Computed values

P-6m2 WN(10-10) on Fd-3m Si(100) / r²SCAN+rVV10 with HSE06 band edges (remark: this method failed a lab check: a barrier's change between two metals on one substrate) / electron barrier 0.52 eV / hole barrier 0.60 eV
TaN(11-20) [P-6m2] contact to rhombohedral AlF3(01-12) / r²SCAN+rVV10 with HSE06 band edges (remark: this method failed a lab check: a barrier's change between two metals on one substrate) / electron barrier 3.33 eV / hole barrier 7.41 eV
Cr(110)/LiF(001) (rock salt type) interface / r²SCAN+rVV10 with HSE06 band edges / electron barrier 5.87 eV
TiAl contact to BAs(001) / r²SCAN with HSE06 band edges (remark: this method failed a lab check: a barrier's change between two contacts on one III–V crystal; this method failed a lab check: a barrier's change between two nitrides or other such compounds on Si or Ge) / electron barrier 1.12 eV / hole barrier 0.64 eV
tetragonal V3B2(110) contact to trigonal CaMg2N2(0001) / r²SCAN+rVV10 with HSE06 band edges (remark: this method failed a lab check: a barrier's change between two metals on one substrate) / electron barrier 1.41 eV / hole barrier 1.89 eV
ErH2 contact to α-Ga2O3(0001) / r²SCAN with HSE06 band edges (remark: this method failed its lab check; 4f levels left out) / electron barrier 0.65 eV / hole barrier 3.98 eV
HfMo2 contact to diamond(001) / r²SCAN with HSE06 band edges (remark: this method failed its lab check) / electron barrier 3.97 eV / hole barrier 1.33 eV
NbIr on 4H-SiC(0001) / r²SCAN with HSE06 band edges (remark: this method failed its lab check) / electron barrier 1.22 eV / hole barrier 1.91 eV
Rh2Sb contact to 3C-SiC(001) / r²SCAN with HSE06 band edges (remark: this method failed its lab check) / electron barrier 0.84 eV / hole barrier 1.38 eV
fcc Co(110) contact to orthorhombic PtO2(010) / r²SCAN+rVV10 with HSE06 band edges (remark: this method failed a lab check: a barrier's change between two metals on one substrate) / electron barrier 1.02 eV / hole barrier 1.09 eV
Im-3m Ta(111) on R-3m B6O(0001) / r²SCAN+rVV10 with HSE06 band edges (remark: this method failed a lab check: a barrier's change between two metals on one substrate) / electron barrier 0.13 eV / hole barrier 2.67 eV
Er5Si3 on Si(111), with segregated Li / r²SCAN with HSE06 band edges (remark: this method failed its lab check; 4f levels left out) / electron barrier 0.17 eV / hole barrier 0.95 eV
YS on β-Ga2O3(100) / r²SCAN with HSE06 band edges (remark: this method failed its lab check) / electron barrier 0.06 eV / hole barrier 4.13 eV
C in place of Si at the interface of CoSi2(111) on Si(111), type B, 1.95×10¹⁴ per cm² / r2SCAN (remark: another sort of site lies lower; a nearly equal site gives another shift; a lone dopant may differ; an idealized interface; this method failed its lab check) / electron barrier 0.46 eV / hole barrier 0.32 eV
Ta0.9Zr0.1O2.45 on top of GaP / r²SCAN with hybrid band edges (remark: a learned potential made the glass; this method failed its lab check) / electron barrier 0.647 eV / hole barrier 2.74 eV
orthorhombic Ag3Sn(001) contact to zircon-type ZrSiO4(110) / r²SCAN+rVV10 with HSE06 band edges (remark: this method failed a lab check: a barrier's change between two metals on one substrate) / electron barrier 1.85 eV / hole barrier 4.64 eV